Task: estimate the PBEsol on HSE06 geometries result for Si on As's site next to Zn on Ga's site in zinc-blende GaAs [F-43m] (charge -1, spin 1/2, about C3v symmetry, nucleus: As with 4 Ga at 2.45 to 2.46 Å, 8.05 Å from the atom with the most spin, mean of 3 alike).
Answer: CQ(⁷⁵As) -3.80 MHz and spin-up minus spin-down electron count in the atom's Voronoi cell 0.013 electrons